Simulation summary

Q: What does r2SCAN+D3(BJ) give for BiAsSe3 (R3m) (at 1 GPa)?
A: The average volume per atom is 25.2 A^3/atom.

Q: What does HISS give for ZnLiPt (I4mm)?
A: The average volume per atom is 13.3 A^3/atom.

Q: What does r2SCANh give for lead(IV) sulfide (PbS2) (I4/mcm)?
A: The average volume per atom is 23.7 A^3/atom.

Task: estimate the r2SCAN-L result for ordered Hg0.25Zn0.75S0.75Te0.25 (P3m1).
Answer: average volume per atom 23.2 A^3/atom

Task: estimate the DFT (PBEsol) result for OsRbF6 (R-3).
Answer: average volume per atom 16.6 A^3/atom

Task: estimate the r2SCAN meta-GGA result for MoRu4Nb3 (P4/mmm).
Answer: average volume per atom 15.6 A^3/atom

Task: estimate the PET-OMAD-S (machine-learned potential) result for InKCs2Cl4 (P2/m).
Answer: average volume per atom 35.4 A^3/atom

Task: estimate the r2SCAN meta-GGA result for Au9Pt2Ni (C2/m) (+1.5% biaxial strain parallel to (001)).
Answer: average volume per atom 16.7 A^3/atom

Q: What does HSE12s+SOC give for InAuIrHf (F-43m)?
A: The average volume per atom is 18.0 A^3/atom.

Task: estimate the vdW-DF2 result for Al2NP (P3m1) (at 7.5 GPa).
Answer: average volume per atom 15.2 A^3/atom

Q: What does r2SCAN+D3(BJ)-ATM give for Sr2Ba2SbBr5 (Immm)?
A: The average volume per atom is 38.2 A^3/atom.

Q: What does SevenNet-l3i5 (machine-learned potential) give for NaLuP2O6 (R3) (remark: doubtful: it relaxed to a cell whose proportions differ from the given one's by over 8%)?
A: The average volume per atom is 16.2 A^3/atom.

Q: What does r2SCAN meta-GGA give for TiPt5P (P4/mmm)?
A: The average volume per atom is 15.2 A^3/atom.

Q: What does DFT (PBEsol) give for ordered Sc0.5Al0.5N (P-4m2) (at 2 GPa)?
A: The average volume per atom is 12.2 A^3/atom.

Task: estimate the r2SCAN meta-GGA result for ordered Hf0.5Zr1.5Pd (P4mm).
Answer: average volume per atom 19.8 A^3/atom

Task: estimate the DFT (PBEsol) result for InHF2 (C2/m).
Answer: average volume per atom 18.6 A^3/atom

Q: What does DFT (PBEsol) give for orthorhombic MgSiN2 (Pna21)?
A: The average volume per atom is 10.7 A^3/atom.

Q: What does DFT (PBEsol) give for Al2GaN3 (P3m1)?
A: The average volume per atom is 10.8 A^3/atom.

Q: What does PET-MAD-S 1.6 (machine-learned potential) give for magnesium germanium arsenide (MgGeAs2) (Pna2_1)?
A: The average volume per atom is 24.9 A^3/atom.

Q: What does r2SCAN meta-GGA give for MoNiO3 (R-3)?
A: The average volume per atom is 10.2 A^3/atom.

Q: What does DFT (PBEsol) give for Heusler ZrNi2In (Fm-3m)?
A: The average volume per atom is 15.1 A^3/atom.

Q: What does PET-OMAD-S (machine-learned potential) give for ZnAgAu2 (P4/mmm) (at 12 GPa)?
A: The average volume per atom is 14.9 A^3/atom.

Q: What does DFT-LDA give for CsKS2 (Imm2)?
A: The average volume per atom is 34.8 A^3/atom.

Q: What does DFT (PBEsol) give for Cd2Ir3Zr2 (R-3m) (+1.2% axial strain in the [1-100] direction)?
A: The average volume per atom is 18.5 A^3/atom.